Compound & Space group & Method & Mean atomic volume [Å³ per atom] \\
\hline
InGa2Al3As6 & P3m1 & SOGGA11-X & 23.8 \\
ZrTa2SnSe8 & P2/m & rev-vdW-DF2 & 24.4 \\
FeRh2Te4 & P-1 & DFT (PBEsol) & 20.6 \\
ScGe2SbTe5 & P3m1 & rev-vdW-DF2 & 29.2 \\